Calculated properties

Calculations on the transition state of the gas-phase reaction Ru(cyclo[CHCHCHCHN])(EtCp) + Si(NH2)4 → Ru(cyclo[CHCHCHCHN])(NH2) + Si(NH2)3(cyclo[C(CH2CH3)CHCHCHCH]) (singlet path, step 2 of 2; second reactant: a molecular model of an amino group; surface modeled: silicon nitride) with ωB97X-D3(BJ) yield a r(Ru–C) of the scissile bond of 2.14 Å, a Mayer bond order for the ruthenium–carbon bond that undergoes cleavage in the reaction of 1.31, a r(Si–N) of the scissile bond of 2.79 Å, a Mayer bond order for the silicon–nitrogen bond that undergoes cleavage in the reaction of 0.11, a d(Ru–N) for the bond formed by the reaction of 2.06 Å and a Ru–N Mayer BO (bond made in the reaction) of 0.76.
Calculations on the transition state of the gas-phase reaction Ru(dmpd)2 + Si(OH)(NH2)3 → Ru(OSi(NH2)3)(dmpd) + Hdmpd (singlet path; second reactant: a molecular model of a silanol on nitride; surface modeled: silicon nitride; Hdmpd: 2,4-dimethyl-1,3-pentadiene, dmpd: 2,4-dimethylpentadienyl) with ωB97X-D3(BJ) yield a d(Ru–C) of the breaking bond of 2.15 Å, a Ru-C Mayer bond order (breaking bond) of 1.83, a d(H–O) of the breaking bond of 1.24 Å, a H-O Mayer bond order (breaking bond) of 0.37, a forming Ru–O bond length of 2.09 Å and a Mayer's bond order for the nascent ruthenium-oxygen bond of 0.32.
With ωB97X-D3(BJ), we obtain for the gas-phase protolysis Ru(C2H5)Cp(CO)2 + HBr → RuCpBr(CO)2 + C2H6 a reacting Ru-C bond length in reactant 1 of 2.13 Å, a MBO of the reacting Ru–C bond in reactant 1 of 0.91, a Hirshfeld atomic charge on ruthenium in reactant 1 of 0.33 e, a separation between the H and Br atoms of the second reactant's reacting bond of 1.42 Å and a H-Br Mayer BO (reacting bond, reactant 2) of 0.99.
With ωB97X-D3(BJ), we obtain for the vapor-phase conversion of RuCl2(CO)3 and Zn(C2H5)2 into Ru(C2H5)Cl(CO)3 and Zn(C2H5)Cl by exchange of ligands a d(Ru–C) of the new bond in the first product of 2.09 Å, a MBO(Ru–C) for the new bond in the first product of 0.81, a Hirshfeld partial charge on the Ru atom of the first product of 0.32 e, a Zn-Cl bond length in the second product (bond formed by the reaction) of 2.11 Å, a Mayer bond index for the Zn-Cl bond formed in the second product of 1.02 and a Hirshfeld charge on Zn in the second product of 0.50 e.
Calculations on the reactant complex of the gas-phase reaction Ru(C2H5)Cp(CO)2 + HOSiH2OSiH2OH → Ru(OSiH2OSiH2OH)Cp(CO)2 + C2H6 (singlet; path: proton relay through the neighboring OH; second reactant: a molecular model of a pair of neighbouring silanols; surface modeled: silica) with ωB97X-D3(BJ) yield a r(Ru–C) of the scissile bond of 2.13 Å, a Mayer bond order for the ruthenium–carbon bond that undergoes cleavage in the reaction of 0.90, a r(H–O) of the scissile bond of 0.97 Å, a d(Ru–O) for the bond formed by the reaction of 4.36 Å, a Ru–O Mayer BO (bond made in the reaction) of 0.00 and a d(H–C) for the bond formed by the reaction of 4.44 Å.